First-principles data

ordered Bi2Se0.5S0.5Te2 (C2/m) (C2/m-type order, 67% pairs of dissimilar atoms) was studied in LDA (remark: doubtful: it includes the strain energy of another functional's geometry), where its ΔE vs. Pm order equals 0.159 meV atom⁻¹. ordered BaPdSe0.5S1.5 (Ima2) was studied in optB88-vdW (remark: doubtful: it includes the strain energy of another functional's geometry), where its ΔE vs. Pm order equals -0.562 meV atom⁻¹. TlLa2NaSe3S (P1) was studied in GGA-PBEsol, where its ΔE vs. Pm order equals 2.999 meV atom⁻¹. Within HSE, PdAg3PtNb (C2/m) (remark: doubtful: it includes the strain energy of another functional's geometry) is found to have a ΔE vs. Pm order of 12.22 meV atom⁻¹. CoFe5MnGe (P2/m) (P2/m-type order, 29% pairs of dissimilar atoms) was studied in SevenNet-0 (machine-learned potential), where its ΔE vs. Pm order equals -5.434 meV atom⁻¹. Within LDA, ordered Al0.25In0.25Ga0.5P0.25Sb0.75 (P1) (P1-type order, 83% pairs of dissimilar atoms) is found to have a ΔE vs. Pm order of -4.311 meV atom⁻¹. Within HSE12, Hg4Se3S (Cm) (remark: doubtful: it includes the strain energy of another functional's geometry) is found to have a ΔE vs. Pm order of 0.073 meV atom⁻¹. Within HSE, ordered Mg0.5Zn0.5O (Cm) (remark: doubtful: it includes the strain energy of another functional's geometry) is found to have a ΔE vs. Pm order of 0.836 meV atom⁻¹. Within B1WC, ordered GaTe0.25Se0.75 (Cm) (remark: doubtful: it includes the strain energy of another functional's geometry) is found to have a ΔE vs. Pm order of -4.410 meV atom⁻¹. Co2MoTi3Si2Ge (Imm2) was studied in HSE (remark: doubtful: it includes the strain energy of another functional's geometry), where its ΔE vs. Pm order equals 2.114 meV atom⁻¹. ordered Cs2PdTe1.5Se0.5 (Cmc2_1) (Cm-type order, 50% pairs of dissimilar atoms) was studied in optB88-vdW (remark: doubtful: it includes the strain energy of another functional's geometry), where its ΔE vs. Pm order equals 1.738 meV atom⁻¹. ordered InTe0.25S0.75 (C2/m) (Cm-type order, 0% pairs of dissimilar atoms) was studied in r²SCAN, where its ΔE vs. Pm order equals 6.198 meV atom⁻¹. Within r²SCAN, ordered FeCoSi0.25Ge0.75 (Cm) (remark: doubtful: the cells may differ in a second way, such as a distortion that only some of them made, so their differences needn't come from the stated change) is found to have a ΔE vs. Pm order of -14.37 meV atom⁻¹. SnGaInZnN4 (Amm2) (Cm-type order, 50% pairs of dissimilar atoms) was studied in OFR2 (remark: doubtful: it includes the strain energy of another functional's geometry), where its ΔE vs. Pm order equals 17.22 meV atom⁻¹. ordered Al0.25In0.75S (Cc) was studied in HSE (remark: doubtful: it includes the strain energy of another functional's geometry), where its ΔE vs. Pm order equals -8.420 meV atom⁻¹. Pb3GeSe4 (C2/m) was studied in HSE (remark: doubtful: it includes the strain energy of another functional's geometry), where its ΔE vs. Pm order equals -5.024 meV atom⁻¹. Within SCAN, In4N3P (Cc) (remark: doubtful: it includes the strain energy of another functional's geometry) is found to have a ΔE vs. Pm order of 3.149 meV atom⁻¹. ordered ZnS0.5Se0.5 (Pmn2_1) was studied in r2SCAN+D4 (remark: doubtful: it includes the strain energy of another functional's geometry), where its ΔE vs. Pm order equals -2.165 meV atom⁻¹. Within PET-MAD-S 1.6 (machine-learned potential), SrCaAgMg (P21/m) is found to have a ΔE vs. Pm order of -26.76 meV atom⁻¹. Within optB88-vdW, Ba2SrCaSe3S (C2/m) (C2/m order with 42% unlike pairs) (remark: doubtful: it includes the strain energy of another functional's geometry) is found to have a ΔE vs. Pm order of -0.023 meV atom⁻¹. NiRhSi3Ge (Cm) was studied in LDA (remark: doubtful: it includes the strain energy of another functional's geometry), where its ΔE vs. Pm order equals 5.755 meV atom⁻¹. Bi2Sn2InTl (Cm) was studied in GGA-PBEsol, where its ΔE vs. Pm order equals -1.026 meV atom⁻¹. Within GGA-PBEsol, Tl2LaAcTe3Se (P1) is found to have a ΔE vs. Pm order of -2.987 meV atom⁻¹. Within HSE12, ordered NaSbSe0.5S1.5 (R-3m) (remark: doubtful: it includes the strain energy of another functional's geometry) is found to have a ΔE vs. Pm order of 18.03 meV atom⁻¹. Within SOGGA11, ordered In0.75Ga0.25Te0.25Se0.5S0.25 (Cm) (Cm-type order, 0% pairs of dissimilar atoms) (remark: doubtful: it includes the strain energy of another functional's geometry) is found to have a ΔE vs. Pm order of 9.853 meV atom⁻¹. Co4V3TaGe4 (Cc) was studied in HSE12 (remark: doubtful: it includes the strain energy of another functional's geometry), where its ΔE vs. Pm order equals 2.185 meV atom⁻¹. ordered PtS1.5Te0.5 (P-1) was studied in rMS-RPBEl (remark: doubtful: it includes the strain energy of another functional's geometry), where its ΔE vs. Pm order equals -13.76 meV atom⁻¹. ordered MoSe1.5Te0.5 (Cm) was studied in MACE-MPA-0 (machine-learned potential) (remark: doubtful: it includes the strain energy of another functional's geometry), where its ΔE vs. Pm order equals 6.234 meV atom⁻¹. K2MgZrSe3S (P1) was studied in SCAN (remark: doubtful: it includes the strain energy of another functional's geometry), where its ΔE vs. Pm order equals 4.506 meV atom⁻¹. ordered BaZnSe1.5S0.5 (C2/m) was studied in PBEsol+D3(BJ) (remark: doubtful: it includes the strain energy of another functional's geometry), where its ΔE vs. Pm order equals 1.163 meV atom⁻¹. WHfO5 (C2/m) (Cm-type order, 71% pairs of dissimilar atoms) was studied in LAK (remark: doubtful: it includes the strain energy of another functional's geometry), where its ΔE vs. Pm order equals -46.90 meV atom⁻¹. Within PBEsol+D3(BJ), ordered In0.25Al0.5Ga0.25P0.75Sb0.25 (Imm2) (remark: doubtful: it includes the strain energy of another functional's geometry) is found to have a ΔE vs. Pm order of -1.120 meV atom⁻¹.